Simulation summary

cubic TiNi₂ (Fd3̄m, No. 227) (+1.6% uniaxial strain along [001]) was studied in PBEsol, where its calculated band-gap energy equals 0.00 eV.